Calculated properties

PBEsol run on Fe2Pt3Co3 (P4mm), ε_biax = +1.6% in the (001) plane (remark: doubtful) finished: E(ε) − E(0) = 5.641 meV atom⁻¹